Simulation summary

AgBiOCl2 in Cmcm, sheet, 1 layer; DFT (LDA); hole mass (harmonic mean over directions): 1.173 m_e
In3Ga2P2As3 in R3m, (11-20) surface, 4.1 Å film; DFT (r2SCAN); ionization potential: 5.5 eV